Simulation summary

When a F interstitial (Fᵢ) in alpha-quartz silica is calculated with DFT (r2SCAN), the shortest F–Si separation, defect charge 0 is 1.68 Å and the shortest F–Si separation, defect charge -1 is 1.73 Å. We ran hybrid DFT (HSE06) on substitutional F on the O site (F(O)) in zirconium silicate (I4₁/amd, tetragonal) and found that its shortest F–Si separation, defect charge +1 is 1.67 Å, its F dopant offset from the lattice site at q = +1 is 0.15 Å, its shortest F–Zr separation, defect charge -1 is 2.07 Å and its F dopant offset from the lattice site at q = -1 is 0.14 Å. When substitutional F on the Si site (F(Si)) in C40 molybdenum disilicide is calculated with hybrid DFT (HSE06) (remark: this charge state isn't settled), the shortest F–Si separation, defect charge -3 is 1.87 Å, the F dopant offset from the lattice site at q = -3 is 0.84 Å, the shortest F–Si separation, defect charge -5 is 1.85 Å and the F dopant offset from the lattice site at q = -5 is 0.61 Å.